{"compound": "δ-Ni2Al3(0001) slab", "system": "film 14.8 angstroms in thickness", "method": "GGA-PBE", "mean distance to the nearest neighbour [Å]": 2.440, "distance between the film's outermost nuclei [Å]": 13.19, "shortest distance between two atoms [Å]": 2.432}
{"compound": "ferroelectric orthorhombic HfO2(100) slab", "system": "film 10.4 angstroms in thickness", "method": "GGA-PBEsol", "mean distance to the nearest neighbour [Å]": 2.002, "distance between the film's outermost nuclei [Å]": 10.13, "shortest distance between two atoms [Å]": 1.960}
{"compound": "3C-Ag(001) slab", "system": "film 4.0 angstroms in thickness", "method": "LDA", "mean distance to the nearest neighbour [Å]": 2.772, "distance between the film's outermost nuclei [Å]": 1.919, "shortest distance between two atoms [Å]": 2.772}
{"compound": "cubic TlCl(001) slab", "space_group": "Fm-3m", "system": "film 13.1 angstroms in thickness", "method": "GGA-PBE", "mean distance to the nearest neighbour [Å]": 3.038, "distance between the film's outermost nuclei [Å]": 9.810, "shortest distance between two atoms [Å]": 3.031}
{"compound": "orthorhombic La2Ni2Ga3Al(100) slab", "space_group": "Cmmm", "system": "film 8.5 angstroms in thickness", "method": "GGA-PBE", "mean distance to the nearest neighbour [Å]": 2.595, "distance between the film's outermost nuclei [Å]": 6.594, "shortest distance between two atoms [Å]": 2.402}
{"compound": "tetragonal MnSi2(101) slab", "space_group": "I4/mcm", "system": "film 7.2 angstroms in thickness", "method": "GGA-PBE", "remark": "doubtful", "mean distance to the nearest neighbour [Å]": 2.323, "distance between the film's outermost nuclei [Å]": 5.810, "shortest distance between two atoms [Å]": 2.220}
{"compound": "monoclinic FeNiS4(110) slab", "space_group": "P2/m", "system": "film 5.4 angstroms in thickness", "method": "LDA", "remark": "doubtful", "mean distance to the nearest neighbour [Å]": 2.160, "distance between the film's outermost nuclei [Å]": 3.692, "shortest distance between two atoms [Å]": 2.131}
{"compound": "AlB3N4", "system": "2D slab", "method": "GGA-PBE", "mean distance to the nearest neighbour [Å]": 1.502, "height between the outermost atoms [Å]": 0.000, "lattice constant a [Å]": 5.365, "mean distance from B to its 3 nearest neighbours [Å]": 1.496, "mean distance from Al to its 3 nearest neighbours [Å]": 1.715}
{"compound": "cubic Co(110) slab", "space_group": "Fm-3m", "system": "film 7.5 angstroms in thickness", "method": "GGA-PBE", "mean distance to the nearest neighbour [Å]": 2.375, "distance between the film's outermost nuclei [Å]": 5.951, "shortest distance between two atoms [Å]": 2.362}
{"compound": "TaPt3S8", "system": "sheet", "method": "GGA-PBE", "mean distance to the nearest neighbour [Å]": 2.418, "height between the outermost atoms [Å]": 2.655, "lattice constant a [Å]": 7.104, "mean distance from Ta to its 6 nearest neighbours [Å]": 2.485, "mean distance from Pt to its 6 nearest neighbours [Å]": 2.415}
{"compound": "monoclinic Bi3SbS2Te4(010) slab", "space_group": "Cm", "system": "film 8.5 angstroms in thickness", "method": "LDA", "mean distance to the nearest neighbour [Å]": 2.707, "distance between the film's outermost nuclei [Å]": 6.743, "shortest distance between two atoms [Å]": 2.462}
{"compound": "trigonal SnO2(0001) slab", "space_group": "P3121", "system": "film 6.3 angstroms in thickness", "method": "GGA-PBEsol", "mean distance to the nearest neighbour [Å]": 1.978, "distance between the film's outermost nuclei [Å]": 3.168, "shortest distance between two atoms [Å]": 1.929}
{"compound": "trigonal In2AsP(11-20) slab", "space_group": "P3m1", "system": "film 4.2 angstroms in thickness", "method": "r²SCAN", "mean distance to the nearest neighbour [Å]": 2.515, "distance between the film's outermost nuclei [Å]": 2.756, "shortest distance between two atoms [Å]": 2.486}
{"compound": "Mg2CdZnO4", "space_group": "P3m1", "system": "(11-20) surface, 5.0 Å film", "method": "GGA-PBE", "mean distance to the nearest neighbour [Å]": 1.958, "distance between the film's outermost nuclei [Å]": 3.760, "shortest distance between two atoms [Å]": 1.879}
{"compound": "Co2GeSi", "space_group": "P21", "system": "(001) surface, 9.1 Å film", "method": "GGA-PBE", "mean distance to the nearest neighbour [Å]": 2.299, "distance between the film's outermost nuclei [Å]": 8.422, "shortest distance between two atoms [Å]": 2.225}
{"compound": "Nb2WRuN3", "space_group": "Imm2", "system": "(100) surface, 10.5 Å film", "method": "GGA-PBEsol", "mean distance to the nearest neighbour [Å]": 2.071, "distance between the film's outermost nuclei [Å]": 8.979, "shortest distance between two atoms [Å]": 1.969}
{"compound": "tetragonal Ti2Ag(101) slab", "space_group": "I4/mmm", "system": "film 11.4 angstroms in thickness", "method": "GGA-PBE", "mean distance to the nearest neighbour [Å]": 2.782, "distance between the film's outermost nuclei [Å]": 10.07, "shortest distance between two atoms [Å]": 2.656}
{"compound": "monoclinic ZrPtP2F2", "space_group": "Pm", "system": "2D slab, 2 layers thick", "method": "PBE+D3(BJ)", "mean distance to the nearest neighbour [Å]": 2.155, "height between the outermost atoms [Å]": 10.99}
{"compound": "tetragonal Mn2ZnAl(110) slab", "space_group": "P4/mmm", "system": "film 7.7 angstroms in thickness", "method": "GGA-PBEsol", "mean distance to the nearest neighbour [Å]": 2.554, "distance between the film's outermost nuclei [Å]": 5.882, "shortest distance between two atoms [Å]": 2.527}
{"compound": "β-Y2Si2O7", "space_group": "C2/m", "system": "(110) surface, 16.1 Å film", "method": "GGA-PBEsol", "mean distance to the nearest neighbour [Å]": 1.739, "distance between the film's outermost nuclei [Å]": 15.01, "shortest distance between two atoms [Å]": 1.619}
{"compound": "beta-Ge3N4(0001) slab", "system": "film 4.7 angstroms in thickness", "method": "GGA-PBE", "mean distance to the nearest neighbour [Å]": 1.800, "distance between the film's outermost nuclei [Å]": 3.826, "shortest distance between two atoms [Å]": 1.742}
{"compound": "rhombohedral CrCl3", "space_group": "R-3", "system": "sheet, 2 layers", "method": "r2SCAN+rVV10", "mean distance to the nearest neighbour [Å]": 2.344, "height between the outermost atoms [Å]": 8.440, "mean spacing of the layers [Å]": 5.768}
{"compound": "rhombohedral ScZnInO4(11-20) slab", "space_group": "R3m", "system": "film 8.6 angstroms in thickness", "method": "GGA-PBE", "mean distance to the nearest neighbour [Å]": 2.011, "distance between the film's outermost nuclei [Å]": 7.036, "shortest distance between two atoms [Å]": 1.906}
{"compound": "trigonal Si2CGe(11-20) slab", "space_group": "P3m1", "system": "film 3.5 angstroms in thickness", "method": "GGA-PBE", "mean distance to the nearest neighbour [Å]": 1.932, "distance between the film's outermost nuclei [Å]": 2.871, "shortest distance between two atoms [Å]": 1.778}
{"compound": "pyrite-type RhTe2(001) slab", "system": "film 9.6 angstroms in thickness", "method": "r²SCAN", "mean distance to the nearest neighbour [Å]": 2.624, "distance between the film's outermost nuclei [Å]": 8.174, "shortest distance between two atoms [Å]": 2.583}
{"compound": "Zr4TiC5", "space_group": "C2/m", "system": "(100) surface, 9.5 Å film", "method": "GGA-PBE", "mean distance to the nearest neighbour [Å]": 2.171, "distance between the film's outermost nuclei [Å]": 8.229, "shortest distance between two atoms [Å]": 1.988}
{"compound": "rhombohedral GeSb2Te4(10-11) slab", "space_group": "R-3m", "system": "film 11.0 angstroms in thickness", "method": "GGA-PBEsol", "mean distance to the nearest neighbour [Å]": 2.824, "distance between the film's outermost nuclei [Å]": 10.86, "shortest distance between two atoms [Å]": 2.707}
{"compound": "rhombohedral AuGaAl(11-20) slab", "space_group": "R-3m", "system": "film 8.5 angstroms in thickness", "method": "GGA-PBEsol", "mean distance to the nearest neighbour [Å]": 2.608, "distance between the film's outermost nuclei [Å]": 6.759, "shortest distance between two atoms [Å]": 2.570}
{"compound": "γ-TaNO(100) slab", "system": "film 18.7 angstroms in thickness", "method": "GGA-PBEsol", "mean distance to the nearest neighbour [Å]": 1.933, "distance between the film's outermost nuclei [Å]": 17.11, "shortest distance between two atoms [Å]": 1.883}
{"compound": "B20 NiSi(001) slab", "space_group": "P213", "system": "film 6.7 angstroms in thickness", "method": "GGA-PBEsol", "mean distance to the nearest neighbour [Å]": 2.299, "distance between the film's outermost nuclei [Å]": 5.305, "shortest distance between two atoms [Å]": 2.267}
{"compound": "HfSn2STe3Se2", "system": "2D slab", "method": "GGA-PBEsol", "mean distance to the nearest neighbour [Å]": 2.707, "height between the outermost atoms [Å]": 4.111, "lattice constant a [Å]": 3.738, "lattice constant b [Å]": 20.65, "mean distance from Se to its 3 nearest neighbours [Å]": 2.716, "mean distance from Te to its 3 nearest neighbours [Å]": 2.922}
{"compound": "TaWS4", "space_group": "Cm", "system": "sheet, 2 layers", "method": "PBE+D3(BJ)", "mean distance to the nearest neighbour [Å]": 2.429, "height between the outermost atoms [Å]": 9.151, "mean spacing of the layers [Å]": 5.967}